Computed values

## amorphous InGaZnO<sub>4</sub>, O atom (neighbours Ga at 1.88 Å (which has 5 O), Zn at 2.10 Å (5 O), In at 2.14 Å (5 O), In at 2.35 Å (5 O); 2.62 Å from the defect) at an O vacancy (charge 0; the missing O was bonded to 3 In and 1 Zn; nearest metals Zn at 1.6 Å, In at 2.0 Å, In at 2.3 Å, In at 2.5 Å and Zn at 3.0 Å), 1 eV broadening applied, energy calibrant: measured ZnO peak
r²SCAN with half a core hole results
remark: not checked against measurements; a learned potential made the glass
X-ray absorption cross-section σ at O K-edge peak 1 of 4: 0.50 Mb
O K-edge XAS peak cross-section (peak 2 of 4): 1.41 Mb
O K-edge NEXAFS cross section at the 3rd of 4 maxima: 0.59 Mb
photoabsorption cross-section σ at O K-edge peak 4 of 4: 0.54 Mb